First-principles data

When the Li$_{Ni}$ defect (site 2 of 2) in Al$_4$Ni$_3$Co (Pmmm, No. 47) (1 of 12 replaced) is calculated with PBEsol+DMFT, the largest lasting moment of a d shell in the paramagnet is 0.268 μB and the largest instantaneous moment of a d shell is 1.343 μB.
When the W$_{Na}$ defect (6-fold site) in Sn$_3$AuNa$_2$ (P6$_3$/mmc, No. 194) (1 of 8 replaced) is calculated with r²SCAN+rVV10 (remark: doubtful: the moment doesn't fit the electron count, so bands are partly filled on this k-mesh), the net spin moment of the cell is 2.843 μB and the largest spin moment on one atom is 1.930 μB.
When the (11$\bar{2}$0) facet of Al$_3$InBAs$_5$ (R3m, No. 160) (slab thickness = 7.9 Å) is calculated with r²SCAN+D3(BJ)-ATM, the electron affinity is 4.09 eV.
We ran r²SCAN+SOC on a neutral Mo-on-W antisite in NbWMo2 (Fm-3m) (32-atom cell, from the pure elements) and found that its defect formation energy is 0.05 eV.
We ran LDA on AlCuCa (I4/mmm, No. 139) and found that its density of states within about 0.4 eV of the Fermi level is 0.401 states/eV per atom.
When WMnGa$_2$O$_8$ (Cmmm, No. 65) is calculated with r2SCAN, the mean electron mass is 0.52 electron masses.
We ran HISS on the (010) facet of HNiOCl (R3m, No. 160) (slab thickness = 8.1 Å) and found that its calculated band gap is 4.99 eV.
When the Ti$_{Ca}$ defect in Au$_4$Y$_2$MgCa (R$\bar{3}$m, No. 166) (1 of 4 replaced) is calculated with HSE06 (remark: doubtful: it includes the strain energy of another functional's geometry), the substitution energy is 0.89 eV.
We ran PBEsol on a slab cut parallel to the (10$\bar{1}$0) plane of Y$_3$Sb$_2$Te (~11 Å thick ({211} of the parent cubic lattice)) and found that its calculated band gap is 0.00 eV.
We ran LDA on Ir$_3$S$_8$ (R$\bar{3}$, No. 148) and found that its density of states within about 0.4 eV of the Fermi level is 0.266 states/eV per atom.
When the (100) facet of baryte (BaSO$_4$) (slab thickness = 8.8 Å) is calculated with vdW-DF3-opt1, the electron affinity is 1.41 eV.
We ran SCAN+rVV10 on AlGaBa (P$\bar{6}$m2, No. 187) and found that its density of states within about 0.2 eV of the Fermi level is 0.594 states/eV per atom and its mean Fermi velocity is 3.286 10⁵ m/s.
When the Vac$_{Ca}^{×}$ defect (14-fold site) in SnAu$_4$Ca$_3$ (R$\bar{3}$m, No. 166) (32-site supercell, all Δμ = 0 relative to the elemental phases) is calculated with rev-vdW-DF2 (remark: doubtful: it includes the strain energy of another functional's geometry), the defect formation energy is 2.47 eV.
When the S$_{Se}$ defect (next to 1 In) in InYSe$_3$ (R3m, No. 160) (1 of 21 replaced) is calculated with r²SCAN+D3(BJ), the substitution energy is -0.39 eV.
We ran PBEsol on the (100) facet of Ga$_2$Sc$_4$O (I4/mmm, No. 139) (slab thickness = 6.3 Å) and found that its surface energy is 1.44 J/m².
We ran optB88-vdW on WCuAl (P3112) and found that its density of states within about 0.2 eV of the Fermi level is 0.617 states/eV per atom.